Compound & Space group & Theory & Result \\
\hline
Au$_{3}$InO$_{6}$ & #166 & r²SCAN & volumetric mass density 8.38 g/cm3; decomposition energy (negative if stable) 55 meV per atom; cohesive energy per atom 3.52 eV per atom \\
Tl2Mg3Te4 & Pnma & r2SCAN+rVV10 & total magnetic moment per atom 0.00 μ_B/atom \\
Sr$_{2}$VWO$_{6}$ & #123 & r²SCAN & K$_{0}$ 176 GPa \\
CdGeS$_{2}$ & #166 & HSE06+D3 & theoretical VBM–CBM gap 0.97 eV \\
Ho$_{3}$Mn$_{2}$Ni$_{7}$ & #166 & r²SCAN & volumetric mass density 9.61 g/cm3; decomposition energy (negative if stable) 1 meV per atom; DOS at the Fermi level 0.54 per eV per atom \\
TaCoSb & F-43m & r²SCAN & theoretical VBM–CBM gap 0.00 eV \\
AgInTeSe & #24 & r2SCAN+D4 & K$_{0}$ 47 GPa \\
Ga$_{4}$NbO$_{8}$ & #12 & r²SCAN & volumetric mass density 5.56 g/cm3; decomposition energy (negative if stable) 32 meV per atom; cohesive energy per atom 5.34 eV per atom \\